Calculated properties

Zr3TaIn2C2 (#156) was studied in SevenNet-l3i5 (machine-learned potential) (remark: without LO-TO splitting), where its ω_max(Γ) equals 533 1/cm.
carbon dioxide-III (#64) was studied in DD-r2SCANH, where its theoretical energy gap equals 12.01 eV.
Mn2CoPd (#123) was studied in PBEsol (remark: without LO-TO splitting), where its ω_max(Γ) equals 286 1/cm.
Mn2Co2Al7 (#12) (-2% equibiaxial strain in (001)) was studied in PBEsol, where its E_strained − E_unstrained equals 9.461 meV per atom and its direction-averaged in-plane stress σ_ip (positive for tension) equals -5.890 GPa.
B2 NiHf (#221) was studied in mBEEF, where its DOS near E_F (about ±0.2 eV) equals 0.810 states/eV per atom, its mean Fermi velocity ⟨v_F⟩ equals 5.142 10⁵ m/s and its relative energy E_rel (reference: P31m structure) equals 7.060 meV per atom.
Within r2SCAN, In3Ga4AlAs8 (#6) is found to have a unit-cell parameter a of 6.789 Å, a b-axis lattice constant of 4.112 Å, a c lattice constant of 14.25 Å, a calculated density of 5.217 g/cm^3, an average nearest-neighbor distance ⟨d_NN⟩ of 2.487 Å and a conventional unit cell angle β of 90.02 deg.
Within AM05, PbSi5 (#42) (-3% [100] uniaxial strain, lateral dimensions fixed) is found to have a DOS near E_F (about ±0.4 eV) of 0.152 states/eV per atom.
Within optB88-vdW, Sn3Ge7C2 (#8) is found to have a ΔH_f of 0.43 eV atom⁻¹.
Within rev-vdW-DF2, ruthenium(VIII) oxide (#121) is found to have a volume of 15.7 Å^3/atom.
Within r2SCAN, CoPtIr2Si5 (#156) is found to have a ΔH_f of -0.42 eV atom⁻¹.
SrCrPO2 (P4/mmm) (at 4 GPa) was studied in vdW-DF-cx, where its theoretical energy gap equals 0.00 eV.
InGa2Y3N6 (#38) was studied in r2SCAN, where its volume equals 15.0 Å^3/atom.
Within HSE06, C4H7I2NTe2 (#9) is found to have a ΔH_f of -0.05 eV atom⁻¹.
Within PBEsol, Ag7Cd (#225) is found to have a ΔH_f of -0.03 eV atom⁻¹.
Within BLYP, ScInS3 (P2/m) is found to have an electron band mass of 0.46 m_e.
CsNa2SbSe4 (#121) (+1.6% [100] uniaxial strain, lateral dimensions fixed) was studied in PBEsol, where its harmonic mean of the directional hole effective masses equals 2.005 m_e, its E_strained − E_unstrained equals 0.871 meV per atom and its uniaxial stress (+ tensile, − compressive) equals 0.577 GPa.
Ti2Rh2MgZn (#12) was studied in r2SCAN, where its theoretical energy gap equals 0.00 eV.
YSc2Al2N5 (R3m) (-3% biaxial strain in the (0001) plane) was studied in SevenNet-0 (machine-learned potential), where its E_strained − E_unstrained equals 28.43 meV per atom and its direction-averaged in-plane stress σ_ip (positive for tension) equals -14.39 GPa.
Within rev-vdW-DF2, Mo3VS2Se6 (#6) is found to have a volume of 19.6 Å^3/atom.
Sc4In3N7 (I4/mmm) was studied in PET-MAD-S 1.6 (machine-learned potential), where its volume equals 11.9 Å^3/atom.
C4N5S3 (#2) (at 1.5 GPa) was studied in LDA, where its DOS near E_F (about ±0.4 eV) equals 0.169 states/eV per atom.
Within HSEsol, Ca2Zn4AlSi3 (C222) (remark: doubtful) is found to have a DOS near E_F (about ±0.2 eV) of 0.173 states/eV per atom.
Ru3CoNiAl5 (#99) (at 8 GPa) was studied in r2SCAN, where its DOS near E_F (about ±0.2 eV) equals 0.490 states/eV per atom.
Mg2AgO6I (R3) (R3 order with 88% unlike pairs) was studied in SevenNet-0 (machine-learned potential), where its second-order elastic constant C44 equals 19.31 GPa, its largest normal-mode wavenumber at the simulation cell's Brillouin-zone center equals 635.6 1/cm, its energy difference ΔE with respect to the R3 arrangement having 100% dissimilar-atom pairs equals 14.05 meV per atom, its Poisson's ratio (Voigt–Reuss–Hill average) equals 0.347, its speed of sound (longitudinal, polycrystalline) equals 5.287 km s⁻¹ and its S-wave velocity of the polycrystalline material equals 2.562 km s⁻¹.